Nb$_3$SBr$_4$Cl$_3$ (No. 156)
functional: r²SCAN+rVV10
E$_{exf}$: 16.6 meV/Å²
E$_{exf}$ per atom: 64 meV atom⁻¹
work function difference ΔΦ between the two faces of the monolayer: 0.64 eV
overall nucleus-to-nucleus thickness of the 2D sheet: 3.31 angstrom
single-layer strain on separation from the parent crystal: 0.0 %

BiHgO2Br (P21/m)
functional: r²SCAN+rVV10
E$_{exf}$: 37.6 meV/Å²
E$_{exf}$ per atom: 121 meV atom⁻¹
E$_{exf}$ (unrelaxed layer): 48.8 meV/Å²
monolayer E$_{vac}$ − E$_{VBM}$: 6.74 eV

NiVTe4 (P2/m)
functional: r²SCAN+rVV10
E$_{exf}$: 29.3 meV/Å²
E$_{exf}$ per atom: 124 meV atom⁻¹
E$_{exf}$ (unrelaxed layer): 36.7 meV/Å²
Fermi-level DOS of the isolated layer: 0.53 per eV per atom
monolayer WF: 5.10 eV

CoV$_2$Te$_6$ (No. 12)
functional: r²SCAN+rVV10
E$_{exf}$: 24.9 meV/Å²
E$_{exf}$ per atom: 101 meV atom⁻¹
E$_{exf}$ (unrelaxed layer): 30.4 meV/Å²
Fermi-level DOS of the isolated layer: 0.31 per eV per atom
monolayer WF: 5.07 eV

molybdenum(IV) sulfide (No. 194)
functional: r²SCAN+rVV10
E$_{exf}$: 14.6 meV/Å²
E$_{exf}$ per atom: 42 meV atom⁻¹
exfoliation energy relative to a lower-energy bulk stacking: 22.8 meV/Å²
monolayer E$_{vac}$ − E$_{VBM}$: 6.17 eV

gallium(II) telluride (No. 12)
functional: r²SCAN+rVV10
E$_{exf}$: 12.6 meV/Å²
E$_{exf}$ per atom: 66 meV atom⁻¹
monolayer E$_{vac}$ − E$_{VBM}$: 5.19 eV

tantalum(IV) selenide (No. 194), layer: kind 2 of 2
functional: r²SCAN+rVV10
E$_{exf}$: 24.4 meV/Å²
E$_{exf}$ per atom: 85 meV atom⁻¹
monolayer E$_{vac}$ − E$_{VBM}$: 5.69 eV

C$_7$H$_{14}$ClN$_{10}$O$_6$Sm (No. 2)
functional: r²SCAN+rVV10
remark: 4f levels left out
E$_{exf}$: 33.6 meV/Å²
E$_{exf}$ per atom: 38 meV atom⁻¹
E$_{exf}$ (unrelaxed layer): 44.3 meV/Å²
monolayer E$_{vac}$ − E$_{VBM}$: 6.00 eV

Ti$_2$IBr$_3$ (No. 31)
functional: r²SCAN+U+rVV10
E$_{exf}$: 11.9 meV/Å²
E$_{exf}$ per atom: 54 meV atom⁻¹
work function difference ΔΦ between the two faces of the monolayer: 0.04 eV

Bi$_3$SbTe$_6$ (No. 11)
functional: r²SCAN+rVV10
E$_{exf}$: 38.5 meV/Å²
E$_{exf}$ per atom: 111 meV atom⁻¹
E$_{exf}$ (unrelaxed layer): 47.4 meV/Å²

Mg$_2$In$_2$Se$_5$ (No. 164)
functional: r²SCAN+rVV10
E$_{exf}$: 15.9 meV/Å²
E$_{exf}$ per atom: 25 meV atom⁻¹
monolayer E$_{vac}$ − E$_{VBM}$: 5.51 eV
monolayer electron affinity χ: 4.13 eV
overall nucleus-to-nucleus thickness of the 2D sheet: 13.28 angstrom

TlPaI6 (C2/m)
functional: r²SCAN+rVV10
E$_{exf}$: 11.8 meV/Å²
E$_{exf}$ per atom: 88 meV atom⁻¹
monolayer E$_{vac}$ − E$_{VBM}$: 6.59 eV

Ba2Ni2Ge (R-3m)
functional: r²SCAN+rVV10
E$_{exf}$: 49.1 meV/Å²
E$_{exf}$ per atom: 146 meV atom⁻¹
Fermi-level DOS of the isolated layer: 0.76 per eV per atom
monolayer WF: 2.93 eV
monolayer total magnetic moment: 1.01 μB per formula unit

C$_{16}$H$_6$O$_8$Pb$_2$ (No. 12)
functional: r²SCAN+rVV10
E$_{exf}$: 27.9 meV/Å²
E$_{exf}$ per atom: 32 meV atom⁻¹
E$_{exf}$ (unrelaxed layer): 33.5 meV/Å²
monolayer E$_{vac}$ − E$_{VBM}$: 5.09 eV

SrSn$_2$I$_6$ (No. 12)
functional: r²SCAN+rVV10
E$_{exf}$: 10.7 meV/Å²
E$_{exf}$ per atom: 65 meV atom⁻¹
monolayer E$_{vac}$ − E$_{VBM}$: 6.16 eV

CuS2O6F2 (P-1)
functional: r²SCAN+rVV10
E$_{exf}$: 12.2 meV/Å²
E$_{exf}$ per atom: 23 meV atom⁻¹
monolayer E$_{vac}$ − E$_{VBM}$: 7.39 eV
monolayer electron affinity χ: 6.08 eV

germanium monophosphide (No. 12)
functional: r²SCAN+rVV10
E$_{exf}$: 18.4 meV/Å²
E$_{exf}$ per atom: 60 meV atom⁻¹
monolayer E$_{vac}$ − E$_{VBM}$: 5.94 eV
monolayer electron affinity χ: 3.96 eV

PtSeS (P21/m)
functional: r²SCAN+rVV10
E$_{exf}$: 21.4 meV/Å²
E$_{exf}$ per atom: 82 meV atom⁻¹
monolayer E$_{vac}$ − E$_{VBM}$: 6.20 eV

germanium monoarsenide (No. 12)
functional: r²SCAN+rVV10
E$_{exf}$: 19.3 meV/Å²
E$_{exf}$ per atom: 67 meV atom⁻¹
monolayer E$_{vac}$ − E$_{VBM}$: 5.51 eV
monolayer electron affinity χ: 3.68 eV

niobium oxide trifluoride (No. 39)
functional: r²SCAN+rVV10
E$_{exf}$: 23.3 meV/Å²
E$_{exf}$ per atom: 73 meV atom⁻¹
exfoliation energy relative to a lower-energy bulk stacking: 24.1 meV/Å²
monolayer E$_{vac}$ − E$_{VBM}$: 10.25 eV
monolayer electron affinity χ: 6.88 eV

TaNiSe$_5$ (No. 63)
functional: r²SCAN+rVV10
E$_{exf}$: 20.6 meV/Å²
E$_{exf}$ per atom: 70 meV atom⁻¹
Fermi-level DOS of the isolated layer: 0.17 per eV per atom
monolayer WF: 5.55 eV
overall nucleus-to-nucleus thickness of the 2D sheet: 4.00 angstrom

Tl(IO3)3 (R-3)
functional: r²SCAN+rVV10
E$_{exf}$: 37.3 meV/Å²
E$_{exf}$ per atom: 120 meV atom⁻¹
monolayer E$_{vac}$ − E$_{VBM}$: 7.19 eV

lutetium oxide chloride (No. 166)
functional: r²SCAN+rVV10
E$_{exf}$: 13.9 meV/Å²
E$_{exf}$ per atom: 27 meV atom⁻¹
monolayer E$_{vac}$ − E$_{VBM}$: 8.22 eV
monolayer electron affinity χ: 3.16 eV

BaRh (No. 194)
functional: r²SCAN+rVV10
E$_{exf}$: 28.5 meV/Å²
E$_{exf}$ per atom: 119 meV atom⁻¹
Fermi-level DOS of the isolated layer: 1.03 per eV per atom
monolayer WF: 2.29 eV
monolayer total magnetic moment: 0.33 μB per formula unit